Calculated properties

crystal, symmetry, case, functional, remark, result
titanium zinc oxide (Ti2ZnO), "Cmcm, orthorhombic", -, SG4, -, DOS near EF (about ±0.4 eV) 0.695 states/eV per atom
BaCuSi2, Cmcm, -, SCAN+rVV10, -, DOS near EF (about ±0.4 eV) 0.408 states/eV per atom
intermetallic Nb6CoRh, "Pm-3, cubic", (1+1) SL, WC, -, DOS near EF (about ±0.4 eV) 0.988 states/eV per atom
hafnium carbide (Hf4C), "Pm-3m, cubic", -, vdW-DF-cx, -, DOS near EF (about ±0.4 eV) 1.140 states/eV per atom
Pd2AlCu, Pmma, 2 + 2 superlattice, SG4, -, DOS near EF (about ±0.4 eV) 0.274 states/eV per atom
iridium rhodium germanide (IrRhGe2), "Pmc21, orthorhombic", (1+1) SL, DFT-HSE06, doubtful: it relaxed to a cell whose proportions differ from the given one's by over 8%, DOS near EF (about ±0.4 eV) 0.254 states/eV per atom
intermetallic LaCoGa2Bi, "P4/mmm, tetragonal", -, DFT-PBEsol, -, DOS near EF (about ±0.4 eV) 0.683 states/eV per atom; G_VRH 31.44 GPa; isotropic Young's modulus in the Voigt–Reuss–Hill (VRH) scheme 82.86 GPa; elastic stiffness constant C11 157.8 GPa; elastic stiffness constant C12 56.55 GPa; elastic stiffness constant C13 33.63 GPa
D019 Ti3Sn, P63/mmc, -, DFT-HSE06, -, DOS near EF (about ±0.4 eV) 0.751 states/eV per atom
intermetallic RhAl4, "I4/m, tetragonal", -, MS2, "doubtful: the average over energy may be far from the value at the Fermi level itself, and can even change the other way", DOS near EF (about ±0.4 eV) 0.364 states/eV per atom
hafnium gallium germanide (Hf4GaGe), "P4/mbm, tetragonal", (2+2) SL, DFT-r2SCAN, doubtful, DOS near EF (about ±0.4 eV) 0.660 states/eV per atom
FeAlAgCuS4, "P2, monoclinic", (2+2) SL, r2SCAN+SOC, not the ground state, DOS near EF (about ±0.4 eV) 0.234 states/eV per atom; largest atomic spin magnetic moment 3.639 μ_B; maximum on-site orbital magnetic moment (absolute value) 0.034 μ_B
Ta3Ni2, I4/mmm, -, DFT (LDA), -, DOS near EF (about ±0.4 eV) 0.808 states/eV per atom